Relaxed structures from a DFT study of Rh on W's site at the 1/2⟨111⟩ 71° mixed dislocation in W (Im-3m)

They can include metastable forms and reference structures, such as a clean host or a free molecule. Learned potentials proposed many of the starting structures, and made any amorphous part.

The defect in the dipole's cell (RhW608), relaxed in PBEsol with the first 411 atoms held:
609
Lattice="37.532 0 -0.4553 1.2473 31.2353 0.4388 0 0 8.1959" pbc="T T T"
W 36.922 8.81 -0.157
W 25.342 1.913 -0.13
W 33.29 2.059 -0.055
W 29.279 4.149 -0.1
W 21.42 4.219 -0.142
W 37.208 4.397 -0.07
W 25.363 6.362 -0.116
W 33.159 6.452 -0.11
W 17.566 6.561 -0.118
W 29.231 8.595 -0.12
W 21.526 8.669 -0.101
W 17.797 11.057 -0.054
W 37.399 0.061 0.01
W 13.908 8.953 -0.039
W 6.756 9.249 0.12
W 10.371 11.446 0.058
W 6.653 13.708 0.131
W 2.994 11.273 0.212
W 22.564 31.059 0.244
W 3.523 6.744 0.343
W 30.574 30.956 0.372
W 3.838 2.419 0.469
W 34.691 28.949 0.456
W 7.911 0.322 0.568
W 7.907 4.784 0.565
W 15.943 0.062 0.672
W 20.04 2.066 0.737
W 11.978 2.424 0.666
W 35.546 11.012 0.735
W 27.98 1.911 0.811
W 24.043 4.155 0.781
W 31.907 4.207 0.823
W 16.131 4.413 0.751
W 27.957 6.356 0.797
W 20.171 6.474 0.792
W 35.771 6.537 0.798
W 12.288 6.76 0.789
W 24.091 8.611 0.802
W 31.803 8.641 0.783
W 16.423 8.842 0.838
W 20.313 10.959 0.836
W 35.968 2.169 0.872
W 12.826 11.303 0.92
W 16.62 13.393 0.892
W 16.709 17.959 0.935
W 9.076 9.259 1.008
W 9.16 13.718 0.997
W 12.926 15.843 0.955
W 9.161 18.182 1.005
W 5.337 20.39 1.029
W 12.977 20.359 0.983
W 1.452 22.523 1.033
W 16.852 22.491 0.982
W 9.16 22.655 1.008
W 13.052 24.835 1.013
W 5.264 24.85 1.003
W 1.271 26.945 0.972
W 17.036 26.93 1.043
W 9.16 27.111 1.008
W 5.193 29.272 0.968
W 13.122 29.267 1.047
W 5.451 11.428 1.072
W 1.678 13.475 1.123
W 5.385 15.907 1.051
W 1.591 18.018 1.079
W 21.138 28.942 1.104
W 1.912 8.925 1.174
W 25.244 30.956 1.188
W 2.36 4.516 1.311
W 6.277 6.861 1.318
W 33.258 31.059 1.315
W 2.561 0.18 1.399
W 6.558 2.53 1.437
W 37.383 29.07 1.386
W 10.575 0.283 1.526
W 14.682 2.297 1.61
W 10.719 4.663 1.593
W 22.698 1.971 1.667
W 30.627 1.967 1.747
W 26.66 4.128 1.707
W 18.784 4.309 1.671
W 34.549 4.293 1.742
W 22.768 6.404 1.702
W 30.556 6.389 1.712
W 14.949 6.658 1.708
W 26.66 8.584 1.707
W 18.968 8.748 1.732
W 34.368 8.715 1.682
W 11.452 9.096 1.848
W 15.3 11.17 1.795
W 15.421 15.735 1.838
W 7.911 11.514 1.931
W 11.654 13.638 1.864
W 7.902 15.95 1.929
W 11.69 18.141 1.892
W 15.507 20.279 1.878
W 7.886 20.421 1.924
W 4.017 22.598 1.932
W 11.729 22.629 1.912
W 15.649 24.765 1.923
W 7.863 24.883 1.917
W 3.912 27.032 1.891
W 11.777 27.084 1.933
W 7.839 29.327 1.903
W 4.376 9.074 2.019
W 4.16 13.613 1.998
W 4.102 18.114 1.963
W 15.78 29.173 1.978
W 19.877 31.177 2.043
W 0.517 11.131 2.072
W 27.909 30.916 2.146
W 0.861 6.637 2.158
W 35.952 31.177 2.249
W 5.245 0.282 2.342
W 1.129 2.289 2.257
W 5.096 4.655 2.27
W 9.261 2.533 2.429
W 13.256 0.18 2.469
W 17.369 2.176 2.541
W 9.531 6.867 2.54
W 25.342 1.913 2.602
W 29.279 4.149 2.632
W 21.42 4.219 2.59
W 13.451 4.529 2.555
W 25.363 6.362 2.616
W 33.159 6.452 2.622
W 17.566 6.561 2.614
W 29.231 8.595 2.612
W 21.526 8.669 2.631
W 36.922 8.81 2.575
W 37.399 0.061 2.742
W 33.29 2.059 2.677
W 37.208 4.397 2.662
W 13.908 8.953 2.693
W 17.797 11.057 2.678
W 14.137 13.515 2.74
W 10.371 11.446 2.79
W 10.42 15.925 2.807
W 14.206 18.062 2.78
W 6.628 18.173 2.849
W 10.435 20.409 2.82
W 6.588 22.644 2.835
W 14.294 22.57 2.815
W 2.66 24.786 2.824
W 10.456 24.877 2.831
W 6.541 27.09 2.815
W 2.529 29.18 2.769
W 10.478 29.326 2.844
W 6.756 9.249 2.852
W 2.994 11.273 2.944
W 6.653 13.708 2.863
W 2.88 15.809 2.904
W 2.798 20.323 2.869
W 14.401 27.02 2.856
W 18.451 29.062 2.905
W 22.564 31.059 2.976
W 3.523 6.744 3.075
W 30.574 30.956 3.104
W 3.838 2.419 3.201
W 34.69 28.949 3.188
W 7.911 0.322 3.3
W 7.907 4.784 3.297
W 15.943 0.062 3.404
W 11.978 2.424 3.398
W 27.98 1.911 3.543
W 20.04 2.066 3.469
W 24.043 4.155 3.513
W 16.131 4.413 3.483
W 27.957 6.356 3.529
W 20.171 6.474 3.524
W 35.771 6.537 3.53
W 12.288 6.76 3.521
W 24.091 8.611 3.534
W 31.803 8.641 3.515
W 35.546 11.012 3.467
W 35.968 2.169 3.604
W 31.907 4.207 3.555
W 16.423 8.842 3.57
W 20.313 10.959 3.568
W 16.62 13.393 3.624
W 9.076 9.259 3.741
W 12.826 11.303 3.652
W 9.16 13.718 3.729
W 12.926 15.843 3.687
W 16.709 17.959 3.667
W 9.161 18.182 3.737
W 12.977 20.359 3.715
W 16.852 22.491 3.714
W 9.16 22.655 3.74
W 13.052 24.835 3.745
W 5.264 24.85 3.735
W 1.271 26.945 3.704
W 9.16 27.111 3.74
W 5.193 29.272 3.7
W 5.451 11.428 3.804
W 5.385 15.907 3.783
W 1.591 18.018 3.811
W 5.337 20.39 3.761
W 1.452 22.523 3.765
W 17.036 26.93 3.775
W 21.138 28.942 3.835
W 13.122 29.267 3.779
W 1.912 8.925 3.906
W 1.678 13.475 3.855
W 25.244 30.956 3.92
W 2.36 4.516 4.043
W 6.277 6.861 4.05
W 33.258 31.059 4.047
W 2.561 0.18 4.131
W 37.383 29.07 4.118
W 6.558 2.53 4.169
W 10.576 0.283 4.258
W 14.682 2.297 4.342
W 10.719 4.663 4.325
W 22.698 1.971 4.399
W 26.66 4.128 4.439
W 18.784 4.309 4.403
W 22.768 6.404 4.434
W 30.556 6.389 4.444
W 14.949 6.658 4.44
W 26.66 8.584 4.439
W 34.368 8.715 4.414
W 30.627 1.967 4.479
W 34.549 4.293 4.474
W 18.968 8.748 4.464
W 15.3 11.17 4.526
W 11.452 9.096 4.58
W 11.655 13.638 4.596
W 15.421 15.735 4.57
W 11.69 18.141 4.624
W 15.507 20.279 4.61
W 11.729 22.629 4.644
W 7.863 24.883 4.649
W 3.912 27.032 4.623
W 7.839 29.327 4.635
W 7.911 11.514 4.663
W 4.16 13.613 4.73
W 7.902 15.95 4.661
W 4.102 18.114 4.695
W 7.886 20.421 4.656
W 4.017 22.598 4.664
W 15.649 24.765 4.655
W 11.777 27.084 4.665
W 15.78 29.173 4.71
W 4.376 9.074 4.751
W 0.517 11.131 4.804
W 19.877 31.177 4.775
W 0.861 6.637 4.89
W 27.908 30.916 4.878
W 1.129 2.289 4.989
W 5.096 4.655 5.002
W 35.952 31.177 4.981
W 5.245 0.282 5.074
W 13.256 0.18 5.201
W 9.261 2.533 5.161
W 25.342 1.913 5.334
W 17.369 2.176 5.273
W 21.42 4.219 5.322
W 13.451 4.529 5.287
W 25.363 6.362 5.348
W 17.566 6.561 5.346
W 9.53 6.866 5.272
W 29.231 8.595 5.344
W 36.922 8.81 5.307
W 33.29 2.059 5.409
W 29.279 4.149 5.364
W 37.207 4.397 5.394
W 33.159 6.452 5.354
W 21.526 8.669 5.363
W 13.908 8.953 5.425
W 17.797 11.057 5.41
W 37.399 0.061 5.474
W 10.371 11.446 5.522
W 14.137 13.515 5.472
W 10.42 15.925 5.539
W 14.206 18.062 5.511
W 14.294 22.57 5.547
W 6.541 27.09 5.547
W 2.529 29.18 5.501
W 6.756 9.249 5.584
W 6.653 13.708 5.595
W 2.88 15.809 5.636
W 6.628 18.173 5.581
W 2.798 20.323 5.601
W 10.435 20.409 5.552
W 6.588 22.644 5.567
W 2.66 24.786 5.556
W 10.456 24.877 5.563
W 14.401 27.02 5.588
W 18.451 29.062 5.637
W 10.478 29.326 5.576
W 2.994 11.273 5.676
W 22.564 31.059 5.708
W 3.523 6.744 5.807
W 30.574 30.956 5.836
W 3.838 2.419 5.933
W 34.69 28.949 5.92
W 7.911 0.322 6.032
W 7.907 4.784 6.029
W 15.943 0.062 6.136
W 11.978 2.424 6.13
W 20.04 2.066 6.201
W 24.043 4.155 6.245
W 16.131 4.413 6.215
W 31.803 8.641 6.246
W 35.546 11.012 6.199
W 27.98 1.911 6.275
W 35.968 2.169 6.336
W 31.907 4.207 6.287
W 27.957 6.356 6.261
W 20.171 6.474 6.256
W 35.771 6.537 6.262
W 12.288 6.76 6.253
W 24.091 8.611 6.266
W 16.423 8.842 6.302
W 20.313 10.959 6.3
W 12.826 11.303 6.384
W 16.62 13.393 6.356
W 12.926 15.843 6.419
W 16.709 17.959 6.399
W 12.977 20.359 6.447
W 16.852 22.491 6.446
W 1.271 26.945 6.436
W 5.193 29.272 6.432
W 9.076 9.26 6.472
W 5.451 11.428 6.536
W 9.16 13.718 6.46
W 5.385 15.907 6.515
W 1.591 18.018 6.543
W 9.161 18.182 6.469
W 5.337 20.39 6.493
W 1.452 22.523 6.497
W 9.16 22.655 6.472
W 13.052 24.835 6.477
W 5.264 24.85 6.467
W 17.036 26.93 6.507
W 9.16 27.111 6.472
W 13.122 29.267 6.511
W 1.912 8.925 6.638
W 1.678 13.475 6.587
W 21.138 28.942 6.567
W 25.244 30.956 6.652
W 2.36 4.516 6.775
W 6.277 6.861 6.782
W 33.258 31.059 6.779
W 2.561 0.18 6.863
W 6.558 2.53 6.901
W 37.383 29.07 6.85
W 10.575 0.283 6.99
W 22.698 1.971 7.132
W 14.682 2.297 7.074
W 18.784 4.309 7.135
W 10.719 4.663 7.057
W 34.368 8.715 7.146
W 30.627 1.967 7.211
W 26.66 4.128 7.171
W 34.549 4.293 7.206
W 22.768 6.404 7.166
W 30.556 6.389 7.176
W 14.949 6.658 7.172
W 26.66 8.584 7.171
W 18.968 8.748 7.196
W 11.452 9.096 7.312
W 15.3 11.17 7.259
W 11.654 13.638 7.328
W 15.421 15.735 7.302
W 15.507 20.279 7.342
W 7.911 11.514 7.395
W 7.902 15.95 7.393
W 4.102 18.114 7.427
W 11.69 18.141 7.356
W 7.886 20.421 7.388
W 4.017 22.598 7.396
W 11.729 22.629 7.376
W 15.649 24.765 7.387
W 7.863 24.883 7.381
W 3.912 27.032 7.355
W 11.777 27.084 7.397
W 15.78 29.173 7.442
W 7.839 29.327 7.367
W 4.376 9.074 7.483
W 0.517 11.131 7.536
W 4.16 13.613 7.462
W 19.877 31.177 7.507
W 0.861 6.637 7.622
W 27.909 30.916 7.61
W 1.129 2.289 7.721
W 5.096 4.655 7.734
W 35.952 31.177 7.713
W 5.245 0.282 7.806
W 13.256 0.18 7.933
W 9.261 2.532 7.893
W 17.369 2.176 8.005
W 13.451 4.529 8.019
W 9.531 6.866 8.004
W 14.137 13.515 8.204
W 14.206 18.062 8.244
W 2.529 29.18 8.234
W 10.42 15.925 8.271
W 6.628 18.173 8.313
W 2.798 20.323 8.333
W 10.435 20.409 8.284
W 6.588 22.644 8.299
W 14.294 22.57 8.279
W 2.66 24.786 8.288
W 10.456 24.877 8.295
W 14.401 27.02 8.32
W 6.541 27.09 8.279
W 10.478 29.326 8.308
W 2.88 15.809 8.368
W 18.451 29.062 8.369
W 33.021 10.917 -0.155
W 36.725 13.342 -0.213
W 25.386 10.831 -0.106
W 29.191 13.066 -0.135
W 21.614 13.179 -0.066
W 26.287 24.36 0.18
W 22.37 26.709 0.159
W 26.559 28.705 0.286
W 30.725 26.583 0.444
W 35.301 20.108 0.643
W 34.957 24.603 0.556
W 35.432 15.554 0.69
W 31.654 17.631 0.72
W 31.438 22.158 0.697
W 27.934 10.819 0.79
W 24.13 13.098 0.822
W 31.718 13.124 0.751
W 27.919 15.291 0.785
W 24.173 17.606 0.846
Rh 27.909 19.666 0.781
W 20.4 15.504 0.875
W 20.524 20.07 0.918
W 24.376 22.137 0.863
W 20.873 24.582 1.005
W 25.1 26.576 1.121
W 29.261 28.707 1.277
W 29.543 24.367 1.39
W 33.459 26.722 1.403
W 37.803 20.227 1.524
W 33.905 22.314 1.542
W 37.58 24.701 1.461
W 34.229 13.222 1.635
W 37.92 15.685 1.57
W 34.14 17.763 1.592
W 30.482 10.849 1.685
W 22.844 10.882 1.73
W 26.66 13.058 1.709
W 30.435 15.331 1.663
W 26.648 17.498 1.726
W 30.384 19.814 1.651
W 26.738 21.992 1.7
W 19.112 13.28 1.779
W 22.895 15.398 1.757
W 19.202 17.847 1.821
W 22.999 19.935 1.793
W 19.4 22.397 1.875
W 23.531 24.476 1.925
W 19.689 26.826 1.963
W 23.843 28.813 2.048
W 27.912 26.452 2.148
W 31.981 28.82 2.245
W 36.144 26.841 2.329
W 36.429 22.429 2.417
W 32.293 24.492 2.37
W 36.725 13.341 2.519
W 32.938 15.432 2.542
W 36.626 17.898 2.473
W 32.824 19.967 2.506
W 25.385 10.829 2.626
W 33.022 10.917 2.578
W 29.191 13.067 2.597
W 25.396 15.305 2.643
W 29.155 17.554 2.563
W 25.479 19.79 2.628
W 29.065 21.959 2.586
W 21.614 13.177 2.666
W 17.911 15.62 2.722
W 21.688 17.725 2.704
W 18.025 20.183 2.768
W 21.917 22.286 2.75
W 18.255 24.678 2.831
W 26.285 24.38 2.911
W 22.371 26.71 2.892
W 26.56 28.706 3.018
W 30.721 26.581 3.175
W 34.957 24.602 3.288
W 35.431 15.555 3.421
W 31.656 17.627 3.449
W 35.298 20.108 3.376
W 31.438 22.17 3.432
W 27.934 10.819 3.521
W 31.717 13.125 3.483
W 27.919 15.29 3.517
W 27.916 19.728 3.52
W 24.132 13.101 3.555
W 20.401 15.505 3.607
W 24.17 17.605 3.58
W 20.522 20.07 3.65
W 24.376 22.14 3.59
W 20.873 24.58 3.737
W 25.104 26.575 3.857
W 29.261 28.708 4.008
W 29.526 24.368 4.12
W 33.458 26.721 4.134
W 37.58 24.701 4.193
W 37.92 15.685 4.302
W 34.14 17.765 4.324
W 37.804 20.226 4.256
W 33.904 22.313 4.274
W 30.482 10.85 4.417
W 26.659 13.056 4.442
W 34.228 13.223 4.367
W 30.431 15.341 4.389
W 26.664 17.525 4.447
W 30.363 19.809 4.377
W 26.747 21.975 4.434
W 22.843 10.881 4.462
W 19.112 13.28 4.511
W 22.894 15.396 4.49
W 23.005 19.936 4.518
W 19.203 17.847 4.553
W 19.4 22.396 4.607
W 23.535 24.479 4.656
W 19.69 26.826 4.694
W 23.842 28.814 4.78
W 27.913 26.453 4.881
W 31.981 28.819 4.977
W 36.428 22.428 5.148
W 32.294 24.495 5.104
W 36.143 26.841 5.062
W 36.624 17.898 5.204
W 32.816 19.965 5.242
W 33.022 10.917 5.309
W 29.192 13.065 5.328
W 36.725 13.342 5.251
W 32.94 15.43 5.274
W 29.164 17.534 5.316
W 29.063 21.986 5.329
W 25.386 10.831 5.357
W 21.615 13.179 5.398
W 25.405 15.323 5.376
W 21.686 17.726 5.436
W 25.456 19.792 5.384
W 17.911 15.62 5.454
W 18.025 20.183 5.5
W 21.917 22.286 5.482
W 26.306 24.361 5.646
W 18.255 24.678 5.563
W 22.371 26.709 5.624
W 26.56 28.705 5.75
W 30.722 26.583 5.904
W 34.958 24.601 6.02
W 35.302 20.108 6.107
W 31.716 13.127 6.214
W 27.918 15.29 6.249
W 35.431 15.555 6.154
W 31.657 17.63 6.181
W 27.904 19.727 6.24
W 31.439 22.161 6.166
W 27.934 10.819 6.254
W 24.13 13.099 6.286
W 20.401 15.505 6.339
W 24.17 17.602 6.312
W 24.376 22.149 6.325
W 20.526 20.07 6.381
W 20.873 24.581 6.469
W 25.104 26.573 6.586
W 29.261 28.708 6.741
W 29.548 24.385 6.855
W 37.581 24.701 6.925
W 33.458 26.722 6.866
W 37.92 15.685 7.034
W 37.805 20.226 6.988
W 33.904 22.313 7.006
W 30.483 10.848 7.148
W 34.229 13.221 7.099
W 30.44 15.323 7.123
W 34.138 17.764 7.056
W 30.341 19.807 7.133
W 22.844 10.881 7.194
W 26.659 13.058 7.173
W 19.111 13.28 7.242
W 22.896 15.397 7.222
W 26.672 17.544 7.199
W 26.746 21.947 7.177
W 19.201 17.847 7.284
W 22.997 19.938 7.253
W 19.399 22.397 7.338
W 23.536 24.477 7.39
W 19.69 26.826 7.427
W 23.842 28.815 7.512
W 27.912 26.452 7.614
W 31.98 28.819 7.71
W 32.297 24.492 7.835
W 36.144 26.841 7.793
W 36.625 17.898 7.937
W 36.428 22.429 7.88
W 32.939 15.432 8.007
W 29.18 17.507 8.037
W 32.822 19.964 7.967
W 25.401 15.314 8.102
W 25.434 19.796 8.11
W 29.071 22.003 8.063
W 17.911 15.62 8.186
W 21.686 17.724 8.168
W 18.026 20.183 8.232
W 21.916 22.287 8.214
W 18.255 24.678 8.295
